DFT (PBEsol) gives Hf3SiO8 in Cmmm (Pmmn order) a V/N of 11 Å³/atom.